Calculated properties

compound & symmetry & theory & remark & result \\
\hline
Ag$_3$InSnBi & R3 & HSE06 & doubtful & density of states within about 0.2 eV of the Fermi energy 0.285 states/eV per atom \\
InTe$_2$ & P$\bar{3}$m1 & r²SCAN+D3(BJ) & - & density of states within about 0.2 eV of the Fermi energy 0.535 states/eV per atom; Fermi-surface average of v$_F$ 7.789 10⁵ m/s; ΔE (vs. Cmcm phase) 49.56 meV/atom \\